DFT results

4H-SiC (P6$_{3}$mc), scandium-oxygen pair ($\mathrm{Sc_{Si}}$–$\mathrm{O_{i}}$), 4H polytype, charge 0, spin 1/2, on the quasi-cubic site of Si, about Cs symmetry, nucleus: C with 1 O at 1.36 Å, 2 Si at 1.83 Å and 1 Sc at 2.42 Å, with the most spin
functional: r2SCAN on HSE06 geometries
remark: in a test radical the isotropic part was over 25% off the all-electron value
carbon-13 contact hyperfine coupling: 118 MHz
b(¹³C) (where A∥ = a + 2b): 63.0 MHz